Simulation summary

Calculations on gaseous RuO3F⁺ (cation of: fluorotrioxoruthenium) with ωB97M-V//ωB97X-D3(BJ) yield a 2S+1 (ground state) of 1. With r²SCAN, we obtain for an O atom (bonded to 3 In and 1 Zn; 3.66 Å from the defect) at an O vacancy (charge 0; the missing O was bonded to 1 In and 3 Zn; nearest metals In at 1.5 Å, Zn at 2.0 Å, Zn at 2.1 Å, Zn at 2.2 Å and Ga at 3.9 Å) in amorphous InGaZnO4 (a-InGaZnO4) (remark: such values missed their lab check; a learned potential made the glass) an oxygen-17 quadrupolar coupling C_Q of 2.54 MHz and an EFG asymmetry parameter η of 0.37.